Computed values

(110) surface of molybdenum with a 2×1 superstructure of oxygen in threefold hollows at half-monolayer coverage, surface Mo atom (bonded to 2 O and 10 Mo, and to Cl of the adsorbate; 1.1 Å below the adsorbate-free surface's top heavy atom; one of 2 alike) beside intact adsorbed WCl5, coverage 0.89 × 10¹⁴ cm⁻² by r2SCAN ΔSCF on r2SCAN+rVV10 geometries (remark: its lab check passed, but had no case like this; partly dissociated, with a bond stretched by over 18%; at best metastable, as a reacted form is lower; may include a change of magnetic state) -> core-level Mo 3d5/2 binding energy (from the Fermi level, calibrated to one measured line) 228.28 eV, core-level Mo 3d5/2 binding-energy shift (relative to the substrate's own line) 0.38 eV, final-state (screening) part of the Mo 3d5/2 shift (relative to the substrate's own line) -0.09 eV